First-principles data

a-In–Ga–Zn–O with cation ratio In:Ga:Zn = 1:1:4, O atom (bonded to 2 Ga and 2 Zn at 1.87 to 2.25 Å), non-defective cell, melt-quench realization 2 by HSE06 on r2SCAN geometries (remark: such values missed their lab check; a learned potential made the glass) => quadrupole coupling C_Q of ¹⁷O 4.01 MHz
amorphous InGaZnO4 (cooled at 3 K/ps), O atom (bonded to 2 In and 1 Ga; to 1 In and 1 Ga without the defect; 2.91 Å from the defect) at an O vacancy holding two H (charge +2; as one H on metal and a hydroxyl; the missing O was bonded to 2 In, 1 Ga and 1 Zn; nearest metals Ga at 1.9 Å, Zn at 2.1 Å, In at 2.3 Å, In at 2.5 Å and Zn at 3.3 Å) by HSE06 on r2SCAN geometries (remark: such values missed their lab check; a learned potential made the glass) => quadrupole coupling C_Q of ¹⁷O 5.17 MHz
amorphous ternary oxide containing indium and gallium in a mole ratio of 1 to 2, O atom (bonded to 1 In and 2 Ga; 3.05 Å from the defect) at an O vacancy (charge +2; the missing O was bonded to 2 In and 1 Ga; nearest metals Ga at 2.1 Å, In at 2.4 Å, In at 2.7 Å, Ga at 3.0 Å and Ga at 3.4 Å) by HSE06 on r2SCAN geometries (remark: such values missed their lab check; a learned potential made the glass) => quadrupole coupling C_Q of ¹⁷O 6.32 MHz
amorphous In-Ga-Zn oxide (In:Ga:Zn = 2:1:1), O atom (bonded to 4 In at 2.17 to 2.32 Å), defect-free, quenched sample 3 by r2SCAN with semicore states (remark: such values missed their lab check; a learned potential made the glass) => quadrupole coupling C_Q of ¹⁷O -2.87 MHz